When half-Heusler MgCuSb is calculated with r²SCAN, the bulk modulus B_0 is 75 GPa.

We ran r²SCAN on potassium hyperoxide (KO2) (Immm, #71) and found that its bulk modulus B_0 is 27 GPa.

We ran r²SCAN on Y4MnGa12 (Im-3m, #229) and found that its bulk modulus B_0 is 80 GPa.

When PN5S3F2 (R3m, #160) is calculated with r2SCAN+rVV10, the bulk modulus B_0 is 12 GPa.

We ran r²SCAN on Ba3SrN2F2 (Cm) and found that its bulk modulus B_0 is 52 GPa.

We ran r²SCAN on Mg4TeS3 (Pm-3m) and found that its bulk modulus B_0 is 69 GPa.

When TiV5 (C2/m, #12) is calculated with r²SCAN, the bulk modulus B_0 is 130 GPa.

When CaB2C2 (I4/mcm) is calculated with r2SCAN+rVV10, the bulk modulus B_0 is 145 GPa.

We ran r²SCAN on BaAgSeF (P4/nmm, #129) and found that its bulk modulus B_0 is 53 GPa.

When chromous sulfide (CrS) (P6_3/mmc, #194) is calculated with r²SCAN, the bulk modulus B_0 is 89 GPa.

We ran r2SCAN+rVV10 on Na6(PO4)2·H2O (C2/c, #15) and found that its bulk modulus B_0 is 57 GPa.

When Rh7In (Fm-3m, #225) is calculated with r²SCAN, the bulk modulus B_0 is 248 GPa.